First-principles data

Task: estimate the optB86b-vdW result for Co$_4$P$_4$SeS$_3$ (R3) (+2.4% biaxial strain in the (10-10) plane).
Answer: calculated band gap 0.8 eV

Task: estimate the r²SCAN0 result for Sn$_4$ZrS$_4$Se$_6$ (P3m1).
Answer: calculated band gap 2.3 eV